[EV93] Hf3Zr3AuSb2 (space group P-62m), (10-10) surface, 13.3-Å-thick slab: electronic density of states near the Fermi level (within about 0.2 eV) = 1.028 states/eV per atom
[r2SCAN+SOC] TiBi2 (space group Fddd), (100) surface, 8.6-Å-thick slab (remark: doubtful: it includes the strain energy of another functional's geometry): surface energy = 0.62 J/m2
[GGA-PBEsol] VFe2Pt9 (space group P4/mmm): computed bandgap energy = 0.00 eV
[revTPSS] Ti2Nb3CN4 (space group P-6m2), neutral V_Ti defect, 40-atom simulation cell, with respect to the elemental phases (remark: doubtful: it includes the strain energy of another functional's geometry): E_form = 3.92 eV
[BEEF-vdW] Ge5C3 (space group I-42m): incompressibility = 118 GPa
[HSE06] lithium superoxide (space group P2_1/c), neutral V_O defect (4-fold site), periodic cell with 24 atoms (remark: doubtful: the cells may be in different spin or electronic states, so their differences needn't come from the stated change): computed widest gap in the density of states around E_F = 3.399 eV, computed E_gap (HOMO-LUMO) = 0.881 eV
[r²SCAN] Co2Cu5Al5 (space group P3m1): ΔE_f = -0.09 eV per atom
[GGA-PBEsol] PdAu3 (space group Pmm2), neutral V_Pd defect, Au-rich limit, 32-atom supercell: E_form = 0.86 eV